We ran MACE-MPA-0 (machine-learned potential) on a Be-for-Al substitution (site 3 of 3) in Al₆As₅Sb (space group P4̄m2, No. 115) (sublattice concentration 1/12) and found that its substitutional energy is 0.58 eV.

When a Sb-for-Ge substitution (site 1 of 5) in ordered Sn₀.₅Si₃Ge₂.₅C (space group P1, No. 1) (sublattice concentration 1/10) is calculated with r2SCAN-L (remark: doubtful: it includes the strain energy of another functional's geometry), the substitutional energy is 1.04 eV.

When an Au-for-Pt substitution in PtPdCuSn (space group I4̄m2, No. 119) (sublattice concentration 1/8) is calculated with r²SCAN, the substitutional energy is 1.01 eV.

When S substituting for Se (6-fold site) in Sc6ZrSe8 (space group I4/mmm) (1 in 16) is calculated with HSE06, the substitutional energy is -0.76 eV.

We ran r2SCAN+D4 on a P-for-Te substitution (next to 1 Cd and 3 Zn) in ordered Cd₀.₅Zn₀.₅S₀.₇₅Te₀.₂₅ (space group P3m1, No. 156) (sublattice concentration 1/6) and found that its substitutional energy is 0.69 eV.

When a S-for-O substitution (site 2 of 5) in monoclinic Lu₂O₃ (space group C2/m, No. 12) (sublattice concentration 1/18) is calculated with r²SCAN, the substitutional energy is 4.16 eV.

We ran r²SCAN on Cu substituting for Zn in chalcopyrite ZnGeP2 (space group I-42d) (1 in 10) and found that its substitutional energy is 1.01 eV.

When Hf substituting for Ru in B2 TiRu (space group Pm-3m) (1 in 16) is calculated with HSE06, the substitutional energy is 4.14 eV.

We ran PBEsol on an Au-for-Mn substitution in thortveitite-type Mn₂P₂O₇ (sublattice concentration 1/8) (remark: not the ground state) and found that its substitutional energy is 3.60 eV.

We ran PBEsol on an Y-for-Ca substitution in CaCrF₅ (space group C2/c, No. 15) (sublattice concentration 1/4) and found that its substitutional energy is -0.65 eV.

When a Fe-for-W substitution (site 1 of 2) in NbW₃Se₈ (space group Imm2, No. 44) (sublattice concentration 1/6) is calculated with r2SCAN+rVV10, the substitutional energy is 1.27 eV.

We ran HSE06 on Cl substituting for As in chalcopyrite CdSiAs2 (space group I-42d) (1 in 16) and found that its substitutional energy is 0.71 eV.

When W substituting for Rh in L12 TaRh3 (space group Pm-3m) (1 in 24) is calculated with BLYP (remark: doubtful: it includes the strain energy of another functional's geometry), the substitutional energy is 1.03 eV.

We ran r2SCAN+rVV10 on an As-for-Te substitution (site 2 of 4) in ordered W₀.₅Mo₀.₅STe (space group Pm, No. 6) (sublattice concentration 1/8) and found that its substitutional energy is 0.69 eV.

We ran rVV10 on a Mn-for-Sb substitution (site 1 of 3) in SbTe (space group P3̄m1, No. 164) (sublattice concentration 1/18) (remark: doubtful) and found that its substitutional energy is 0.57 eV.

When a P-for-Se substitution (next to 1 Nb and 2 Ti) in a sheet of Nb₂TiSe₆ (sublattice concentration 1/18) is calculated with HSE06 (remark: doubtful: it includes the strain energy of another functional's geometry), the substitutional energy is 1.02 eV.

We ran PBEsol on a vanadium-for-Nb substitution in NbMoB₂ (space group Amm2, No. 38) (sublattice concentration 1/7) and found that its substitutional energy is 0.08 eV.

We ran HSE06 on a Pb-for-Sn substitution (3-fold site) in Sn₃O₄ (space group P2₁/c, No. 14) (sublattice concentration 1/12) (remark: doubtful: it includes the strain energy of another functional's geometry) and found that its substitutional energy is 0.35 eV.

We ran PBEsol on an In-for-Pd substitution (site 2 of 2) in D024 TiPd₃ (sublattice concentration 1/36) and found that its substitutional energy is 0.83 eV.

When a Zr-for-Nb substitution (15-fold site) in Nb₅AlSn₂ (space group C2/c, No. 15) (sublattice concentration 1/20) is calculated with PBEsol, the substitutional energy is -0.44 eV.

We ran HSE06 on an As-for-P substitution in LiZnPO₄ (space group I4̄, No. 82) (sublattice concentration 1/5) (remark: doubtful: it includes the strain energy of another functional's geometry) and found that its substitutional energy is 4.36 eV.

We ran PBEsol on Ag substituting for Au in Au2Cu3 (space group P4/m) (1 in 12) and found that its substitutional energy is 0.29 eV.

We ran HSE06 on W substituting for Hf (site 3 of 3) in Hf3Ti3C2N4 (space group P3m1) (1 in 12) and found that its substitutional energy is 2.75 eV.

We ran optPBE-vdW on a Bi-for-Zr substitution in Hf₃Zr₂CN₄ (space group I4/mmm, No. 139) (sublattice concentration 1/10) (remark: doubtful: it includes the strain energy of another functional's geometry) and found that its substitutional energy is 7.23 eV.